First-principles data

- SrCdPF (P4/nmm, No. 129): HSE06 with spin-orbit coupling where it matters, averaged at 300 K, over all directions mean hole mass in HSE06 0.70 mₑ
- TlInCl2 (P4/mmm, No. 123): HSE06 with spin-orbit coupling where it matters, averaged at 300 K mean hole mass in HSE06 0.38 mₑ
- BaCdPF (P4/nmm, No. 129): HSE06 with spin-orbit coupling where it matters, averaged at 300 K, over all directions mean hole mass in HSE06 0.76 mₑ